First-principles data

Compound & Case & Functional & E(+/−) - E$_{VBM}$ [eV] & E$_{CBM}$ - E(+/−) [eV] & E(−/3−) - E$_{VBM}$ [eV] & E$_{CBM}$ - E(−/3−) [eV] \\
\hline
X2-Y$_2$SiO$_5$ & arsenic substituting for silicon & HSE06 & 4.18 & 2.32 & 5.35 & 1.15 \\